First-principles data

rev-vdW-DF2 predicts that NiCp(NO) adsorbed on Al/Ni-terminated NiAl(110) precovered with 12.8 Al per nm² (0.94 nm² cell) (remark: the surface itself rearranges) has an internal Ni-N bond length of the adsorbate of 2.04 angstrom and an internal N-O bond length of the adsorbate of 1.54 angstrom.